First-principles data

compound; space group; system; theory; net atomic charge of Li from Bader analysis, lowest-energy state [e]; magnetic moment of Li in the lowest-energy state [μ_B]; defect-induced volume change upon relaxation, lowest-energy state [Å3]; d_min(Li-B) in the lowest-energy configuration [angstrom]; d_min(Li-Nb) in the lowest-energy configuration [angstrom]
B2Nb; P6/mmm, No. 191; vacancy-mediated migration of lithium, on the Nb sublattice, in a pair with one Nb vacancy; DFT (r2SCAN); 0.88; 0; -7.3; 2.41; 3.09